Formula & Space group & Theory & Result \\
\hline
orthorhombic TmNiGe3 & Cmmm & r2SCAN & resistivity at 300 K (a) 20 μΩ cm; resistivity at 300 K (b) 93 μΩ cm; resistivity at 300 K (c) 25 μΩ cm \\
monoclinic Sr3BiAlO6 & P21/c & r2SCAN & mean phonon frequency (Sr) 149 cm-1; mean phonon frequency (Bi) 112 cm-1; mean phonon frequency (Al) 430 cm-1; mean phonon frequency (O) 380 cm-1 \\
monoclinic YVO3 & C2/c & r2SCAN+U and HSE06 & static dielectric constant 17.6 \\
hexagonal Sr5V3O13 & P63/m & r2SCAN and HSE06 & highest polar longitudinal frequency 916 cm-1 \\